Formula  Space group  Case  Theory  Result
PbS2Sn  Pmmn, orthorhombic  on the lattice of PbSnSe2  TASK  calculated smallest direct gap 1.326 eV
Cs2OsO2Br4  C2/m  -  HSE06 hybrid DFT  calculated smallest direct gap 3.133 eV; hole mass (harmonic mean over directions) 3.177 m_e
Br6CdRhTl  P312, trigonal  -  r2SCANh  calculated smallest direct gap 2.665 eV
BaCdP2Sr  Cmc21, orthorhombic  -  HSE06 hybrid DFT  calculated smallest direct gap 1.586 eV
ordered Hg0.25Zn0.75Se0.25Te0.75  Amm2, orthorhombic  -  r2SCAN+D4  calculated smallest direct gap 0.488 eV
CdF4Rb2  I4/mmm, tetragonal  +1.6% biaxial strain in the (001) plane  HSE06 hybrid DFT  calculated smallest direct gap 6.956 eV
RbAg2RhF6  R-3  +1.6% biaxial strain in the (11-20) plane, other dimensions held  HSE06 hybrid DFT  calculated smallest direct gap 3.774 eV
Mg2Cd3S4Se  Imm2  +1.5% biaxial strain in the (001) plane  HSEsol  calculated smallest direct gap 2.510 eV